DFT results

HSE12 predicts that monoclinic SnCdO3 (space group P2_1/m) (ε_[010] = -1.5%, uniaxial) has a calculated band gap of 2.91 eV. Experiment gives unstrained SnCdO3 (perovskite) a band gap of 3.0 eV.
r2SCAN+D3(BJ) gives tetragonal scheelite BiVO4 (space group I41/a) a one-third of the trace of the high-frequency dielectric tensor of 6.500, a directionally averaged long-wavelength refractive index of 2.550 and a birefringence (n_e − n_o) of -0.202. In experiments on BiVO4 (phase not stated), the refractive index is 2.45 (at 670 nm, mean index).
HSEsol gives SnCdTe2 (space group P3m1) a calculated minimum direct band gap of 0.377 eV.
LDA predicts that tetragonal AlNaS2 (space group P-4m2) (remark: doubtful) has a direction-averaged hole mass m_h (harmonic mean) of 1.242 m_e.
revM11 gives tetragonal MgLiRbTe2 (space group I-4m2) a calculated band gap of 7.33 eV.
r2SCAN+SOC predicts that tetragonal Ga2ZnLu (space group P4/mmm) has an average DOS within approximately ±0.2 eV of the Fermi level of 0.244 states/eV per atom and a Fermi velocity averaged over the Fermi surface of 9.930 10⁵ m/s.
r2SCAN gives trigonal Th2NSbO (space group P3m1) a formation energy of -2.33 eV atom⁻¹.
r2SCAN0 predicts that rhombohedral Al3InP2As2 (space group R3m) (biaxially strained by +2% in the (0001) plane) has a calculated minimum direct band gap of 3.265 eV, an energy difference ΔE with respect to the unstrained lattice of 9.919 meV atom⁻¹ and a direction-averaged in-plane stress σ_ip (positive for tension) of 3.408 GPa.
PBEsol gives CaScGa (space group P4/nmm) an a-axis lattice constant of 4.625 Å, a cell length c of 7.103 Å, a crystallographic density D_x of 3.383 g/cm³ and an average nearest-neighbor distance ⟨d_NN⟩ of 2.857 Å.
r2SCAN+rVV10 gives trigonal Ag2Cu3Ni (space group P-3m1) an average DOS within approximately ±0.2 eV of the Fermi level of 0.442 states/eV per atom.
SevenNet-0 (machine-learned potential) gives tetragonal PdCo2Y3 (space group P4/mmm) a volume of 19.6 Å3/atom.
HSE06 gives tetragonal PdCoSr2N (space group P4/mmm) a volume of 20.3 Å3/atom.